Computed values

bare m-HfO2(-111) surface, surface Hf atom (bonded to 6 O, and to Se of the adsorbate; 1.3 Å below the adsorbate-free surface's top heavy atom; one of 2 alike) beside reacted H2Se (split into HSe (on Hf) and H (on O)), θ = 0.76 nm⁻² by PBEsol ΔSCF on r²SCAN+rVV10 geometries (remark: its lab check passed, but had no case like this; other products may be lower; less sure for a transition metal in a compound) -> Hf 4f7/2 binding energy shift relative to the substrate peak 0.01 eV